First-principles data

orthorhombic Pmc2₁ MgZnO2 with In at 2.6×10²¹ cm⁻³ on 12.5% of Mg sites, periodically doped ordered alloy, neutral impurities, r2SCAN cell parameters from before doping, excluding SOC by TASK on r2SCAN geometries (remark: not checked against measurements; the Fermi level is uncertain) => Fermi level position above the CBM 1.242 eV
2H-MoTe2 (P63/mmc) with Br on 1.56% of the Te sites (4.1×10²⁰ cm⁻³), bulk layered crystal, periodic array of neutral dopants, at the undoped r2SCAN+rVV10 lattice, site symmetry 3m, no spin-orbit coupling by r2SCAN on r2SCAN+rVV10 geometries (remark: not checked against measurements; another form is close in energy, and other methods may prefer it; the sampled k-points may miss some valleys) => EF − EC (undoped host with the same number of electrons in jellium) 0.106 eV
substitutionally Br-doped w-CdSe (P6_3mc), Br on 6.25% of the Se sites, 1.1×10²¹ cm⁻³, periodic impurity array (q = 0), undoped r2SCAN+rVV10 latt. params., w/o SOC by TASK on r2SCAN geometries (remark: not checked against measurements) => EF − EC (undoped host with the same number of electrons in jellium) 1.375 eV
P6₃mc phase of ZnO with 1.39% of its zinc atoms replaced by scandium (5.9×10²⁰ cm⁻³), neutral dopants in a periodic supercell, undoped r2SCAN lattice parameters, without SOC by TASK on r2SCAN geometries (remark: not checked against measurements) => Fermi level position above the CBM 0.778 eV
GaSb (space group F-43m) doped with 2.7×10²⁰ cm⁻³ Ge occupying 1.56% of the Ga sublattice, periodic impurity array (q = 0), undoped r2SCAN+rVV10 latt. params., w/o SOC by LAK on r2SCAN geometries (remark: not checked against measurements; the sampled k-points may miss some valleys) => EF − EC (undoped host with the same number of electrons in jellium) 0.348 eV
MgZnO2 (Pmc21) with Al on 6.25% of the Zn sites (1.3×10²¹ cm⁻³), ordered alloy, periodic array of neutral dopants, at the undoped r2SCAN lattice, no spin-orbit coupling by r2SCAN (remark: not checked against measurements) => εF − εc for rigid undoped-host bands at matched electron concentration 1.096 eV, D(EF) for rigid bands of the pure host at matched electron density 2.3e+21 per eV per cm³
cubic BN (F-43m) doped with Ge on 1.56% of the B sites (1.3×10²¹ cm⁻³), neutral dopants in a periodic supercell, undoped r2SCAN lattice parameters, without SOC by HSE06 on r2SCAN geometries (remark: not checked against measurements) => EF − EC (undoped host with the same number of electrons in jellium) 0.505 eV
AlP (space group F-43m) doped with 3.8×10²⁰ cm⁻³ Sn occupying 1.56% of the Al sublattice, neutral dopants in a periodic supercell, undoped r2SCAN lattice parameters, without SOC by LAK on r2SCAN geometries (remark: not checked against measurements) => EF − EC (undoped host with the same number of electrons in jellium) 0.214 eV
orthorhombic Pmc2₁ MgZnO2 with H at 2.6×10²¹ cm⁻³ on 6.25% of O sites, ordered alloy, periodic array of neutral dopants, site beside 2 Mg and 2 Zn, at the undoped r2SCAN lattice, site symmetry m, no spin-orbit coupling by TASK on r2SCAN geometries (remark: not checked against measurements; another form is close in energy, and other methods may prefer it) => εF − εc for rigid undoped-host bands at matched electron concentration 1.484 eV, D(EF) for rigid bands of the pure host at matched electron density 3.4e+21 per eV per cm³
GaP (F-43m) with Te on 1.56% of the P sites (3.9×10²⁰ cm⁻³), periodic array of neutral dopants, at the undoped r2SCAN lattice, no spin-orbit coupling by r2SCAN (remark: not checked against measurements; the sampled k-points may miss some valleys) => Fermi level position above the CBM 0.138 eV
GaN:Ti (P63mc, [Ti] = 2.7×10²¹ cm⁻³, 6.25% of Ga sites), neutral dopant superlattice, lattice fixed at the undoped r2SCAN value, Cs site, without SOC by LAK on r2SCAN geometries (remark: not checked against measurements; another form is close in energy, and other methods may prefer it; the band is ill-defined, so it's taken as rigid; dopant states pin the Fermi level, so the carrier count is an estimate) => Fermi level position above the CBM 0.459 eV
cubic BN (F-43m) with S on 1.56% of the N sites (1.3×10²¹ cm⁻³), periodic array of neutral dopants, at the undoped r2SCAN lattice, no spin-orbit coupling by r2SCAN (remark: not checked against measurements) => εF − εc for rigid undoped-host bands at matched electron concentration 0.480 eV, D(EF) for rigid bands of the pure host at matched electron density 4.4e+21 per eV per cm³
rhombohedral InGaZnO4 (R3m) with V substituting for 11.1% of the Zn (1.4×10²¹ dopants per cm³), crystal with separate Ga and Zn layers, neutral dopants in a periodic supercell, undoped r2SCAN lattice parameters, without SOC by HSE06 on r2SCAN geometries (remark: not checked against measurements) => EF − EC (undoped host with the same number of electrons in jellium) 1.374 eV
cubic SrTiO3 (Pm-3m) doped with Cl on 4.17% of the O sites (2.1×10²¹ cm⁻³), neutral dopants in a periodic supercell, undoped r2SCAN lattice parameters, without SOC by HSE06 on r2SCAN geometries (remark: not checked against measurements; forms that distort the whole host were lower) => EF − EC (undoped host with the same number of electrons in jellium) 0.262 eV
cubic BN (F-43m) doped with Si on 1.56% of the B sites (1.3×10²¹ cm⁻³), neutral dopants in a periodic supercell, undoped r2SCAN lattice parameters, without SOC by HSE06 on r2SCAN geometries (remark: not checked against measurements) => Fermi level position above the CBM 0.494 eV
α-Ga2O3:Ge (R-3c) with Ge_Ga on 3.12% of Ga sites, 1.3×10²¹ cm⁻³, neutral dopants in a periodic supercell, undoped r2SCAN lattice parameters, without SOC by r2SCAN (remark: not checked against measurements) => εF − εc for rigid undoped-host bands at matched electron concentration 1.280 eV, D(EF) for rigid bands of the pure host at matched electron density 2e+21 per eV per cm³